With Meep, on r2SCAN+rVV10, we obtain for BiSc3Te2 in R-3m (gap: HSE06) a reticle-induced offset in best focus between two pitches of 6.8 nm and a dense-line contrast of the mask of 95.1 %.

With r2SCAN meta-GGA, we obtain for NbRuB(001) surface in Pmma a γ_surf of 3.13 J/m2.